First-principles data

[r²SCAN+rVV10 on rescaled rev-vdW-DF2 geometries] Pt_Mo defect 5.0 Å beneath the Si-terminated surface of tetragonal MoSi2(112) (remark: the same calculation in rev-vdW-DF2 missed its lab check on pure metals): E_f(Pt_Mo) with respect to solid Pt and Mo = 1.57 eV
[BEEF-vdW on rescaled rev-vdW-DF2 geometries] O substituting for one Rh atom at a depth of 1.8 Å in Rh(100), relaxed O position: off-site (remark: the same calculation in rev-vdW-DF2 missed its lab check on pure metals; metastable, as the impurity lies over 1 eV lower away from the site): E_f(O_Rh) referenced to H2O(g) − H2(g) and solid Rh = 3.70 eV, energy of the impurity at this site relative to the same kind of site 3.7 Å deep (negative means more stable here) = -0.02 eV